Computed values

Calculations on Cu2HgGeSe2S2 [C2] with r2SCAN with spin–orbit coupling (remark: The undoped crystal's own electrons and holes change the coefficient by 10 μV/K or more up to 10¹⁹ per cm³ at 300 K, up to 10²⁰ at 600 K and up to 10²⁰ at 900 K, and the second set's often at heavier doping and lower temperature too. Those values, of which some even have their sign reversed, hang on the gap, and on giving electrons and holes the same relaxation time. r2SCAN usually makes a gap too narrow. HSE06 gives these bands a gap of 0.74 eV) yield a undoped conductivity over relaxation time (third, 300 K) of 0.21 ×10¹⁸ per Ω m s, a undoped conductivity over relaxation time (third, 600 K) of 0.97 ×10¹⁸ per Ω m s and a undoped conductivity over relaxation time (third, 900 K) of 2.3 ×10¹⁸ per Ω m s.
Calculations on MoTe2 [P-6m2] with r2SCAN with spin–orbit coupling (remark: The undoped crystal's own electrons and holes change the coefficient by 10 μV/K or more up to 10¹⁹ per cm³ at 900 K, and the second set's often at heavier doping and lower temperature too. Those values hang on the gap, and on giving electrons and holes the same relaxation time. r2SCAN usually makes a gap too narrow. HSE06 gives these bands a gap of 1.17 eV) yield a undoped conductivity over relaxation time (600 K) of 0.0018 ×10¹⁸ per Ω m s and a undoped conductivity over relaxation time (900 K) of 0.062 ×10¹⁸ per Ω m s.
With r2SCAN with spin–orbit coupling, we obtain for W2Se3S [P-6m2] (remark: The undoped crystal's own electrons and holes change the coefficient by 10 μV/K or more up to 10¹⁸ per cm³ at 600 K and up to 10¹⁹ at 900 K, and the second set's often at heavier doping and lower temperature too. Those values, of which some even have their sign reversed, hang on the gap, and on giving electrons and holes the same relaxation time. r2SCAN usually makes a gap too narrow. HSE06 gives these bands a gap of 0.77 eV) a undoped conductivity over relaxation time (300 K) of 6.8e-05 ×10¹⁸ per Ω m s, a undoped conductivity over relaxation time (600 K) of 0.033 ×10¹⁸ per Ω m s and a undoped conductivity over relaxation time (900 K) of 0.31 ×10¹⁸ per Ω m s.
Calculations on Ca6Si2O [Fm-3m] with r2SCAN with spin–orbit coupling (remark: The undoped crystal's own electrons and holes change the coefficient by 10 μV/K or more up to 10¹⁹ per cm³ at 600 K and up to 10²⁰ at 900 K, and the second set's often at heavier doping and lower temperature too. Those values, of which some even have their sign reversed, hang on the gap, and on giving electrons and holes the same relaxation time. r2SCAN usually makes a gap too narrow. HSE06 gives these bands a gap of 0.73 eV) yield a undoped conductivity over relaxation time (300 K) of 0.0014 ×10¹⁸ per Ω m s, a undoped conductivity over relaxation time (600 K) of 0.28 ×10¹⁸ per Ω m s and a undoped conductivity over relaxation time (900 K) of 1.7 ×10¹⁸ per Ω m s.